Cu$_4$Ru$_4$TbYZr$_2$ [P3m1, no. 156]
functional: DFT (PBEsol)
net magnetization: 0.48 μ_B/atom

Ga$_5$W$_2$ [P4/mbm, no. 127], (100) surface plane, 4.5 Å film
functional: DFT (PBEsol)
work function φ: 4.39 eV

rhombohedral indium oxide, (0001) surface plane, 12.1 Å film
functional: revPBE+D3(BJ)
computed min. direct gap: 1.372 eV
observed: bulk In2O3 (cubic, Ia-3): band gap 2.8 eV (direct)

GeSeSn$_2$Te$_2$ [P3m1, no. 156]
functional: DFT (PBEsol)
K$_0$: 43 GPa

As$_3$Ga$_2$In$_2$Sb [Amm2, no. 38], Pb atom occupying an In lattice site, 12.5% Pb
functional: DFT (PBE)
lattice parameter a: 4.333 angstrom
length of lattice vector b: 8.600 angstrom
unit-cell edge length c: 12.29 angstrom
doped-site bond distance d$_{avg}$, averaged over the 4 nearest neighbours: 2.831 angstrom
ΔV$_{atom}$/V$_{atom}$: 1.337 %

Zr2Al [I4/mcm], (101) surface, 12.7 Å film
functional: r2SCAN meta-GGA
mean density of states in a window of roughly ±0.2 eV centred on E$_F$: 1.038 states/eV per atom

HfZrTi2O8 [P422]
functional: r²SCAN+rVV10
electron band mass: 3.23 m0

EuGe2-type CaSi2 [P-3m1], (11-20) surface, 9.7 Å film
functional: DFT-LDA
work function φ: 4.16 eV

Ga$_5$InP$_6$ [P3m1, no. 156], neutral P vacancy (site 1 of 6), 36-atom cell
functional: DFT (PBE)
mean outward relaxation of the nearest neighbours around the defect: -0.172 angstrom
largest host-atom relaxation distance: 0.262 angstrom

Ti3Co3GeSi2 [P-62m]
functional: PET-OMat-S (machine-learned potential)
volume per atom: 13.3 Å³ per atom

Al$_2$CdIn$_2$MgS$_8$ [Imm2, no. 44]
functional: DFT (PBE)
remark: doubtful
hole effective mass m$_h$* harmonically averaged over directions: 1.139 m0

MoPt2Si3 [Pmc21], Pd substituting for Pt (5-fold site), 12.5% Pd
functional: DFT (PBEsol)
mean density of states in a window of roughly ±0.4 eV centred on E$_F$: 0.222 states/eV per atom

As$_2$LiSn$_2$ [R-3m, no. 166], (11-20) surface plane, 6.0 Å film
functional: DFT (PBEsol)
average nearest-neighbour interatomic distance: 2.651 angstrom
vertical distance between the film's topmost and bottommost nuclei: 4.588 angstrom
separation of the closest pair of atoms: 2.494 angstrom

AsLi$_2$NbO$_6$ [R3, no. 146], Hf atom occupying a Nb lattice site, 1 in 4
functional: DFT (PBEsol)
maximum atom-resolved spin moment: 0.092 Bohr magnetons

Pt10In2AsP [Pmmm]
functional: PET-OMat-S (machine-learned potential)
G$_H$: 57.02 GPa
E$_{Hill}$: 155.6 GPa
Poisson's ratio (Voigt–Reuss–Hill average): 0.364

monoclinic scandium oxide, neutral Sc vacancy (site 1 of 3), 30-atom cell
functional: HSE06 hybrid DFT
computed widest band gap in the vicinity of the Fermi level: 2.964 eV
computed HOMO-LUMO energy gap ΔE$_{HL}$: 1.524 eV
M$_{tot}$ per cell: 3 Bohr magnetons
maximum atom-resolved spin moment: 0.787 Bohr magnetons
observed: undoped Sc2O3 (Ia-3): band gap 6.0 eV (approximate)

r-Al$_2$Ti, Hf atom occupying a Ti lattice site, 1 in 8
functional: TPSS
mean density of states in a window of roughly ±0.4 eV centred on E$_F$: 0.432 states/eV per atom

Bi$_2$PbSn [P3m1, no. 156]
functional: DFT (PBE)
lattice parameter a: 5.053 angstrom
unit-cell edge length c: 6.987 angstrom
density ρ: 7.994 g/cm3
average nearest-neighbour interatomic distance: 3.159 angstrom
separation of the closest pair of atoms: 3.157 angstrom

manganese titanate-I
functional: DFT (PBEsol)
lattice parameter a: 5.078 angstrom
unit-cell edge length c: 14.09 angstrom
observed: a = 5.139, c = 14.286 Å (ilmenite)

Cu [Fm-3m], (111) surface, 4.2 Å film
functional: r2SCAN meta-GGA
mean density of states in a window of roughly ±0.2 eV centred on E$_F$: 0.336 states/eV per atom

antifluorite Li2Te [Fm-3m], (311) surface, 11.8 Å film
functional: r²SCAN+D3(BJ)
computed band-gap energy: 2.62 eV

ordered Ge$_{1.5}$Si$_{1.5}$N$_4$ [Pm, no. 6], Ga atom occupying a Ge lattice site (site 2 of 3), 1 in 6
functional: PET-OMat-S (machine-learned potential)
energy of substitution: 0.76 eV

ordered NiGe$_{0.5}$Si$_{0.5}$ [P2$_1$, no. 4], (100) surface plane, 9.2 Å film
functional: r2SCAN meta-GGA
work function φ: 4.70 eV

tantalum pentoxide [Pmmn, no. 59], (010) surface plane, 6.5 Å film
functional: DFT (PBEsol)
γ$_{surf}$: 0.77 J/m^2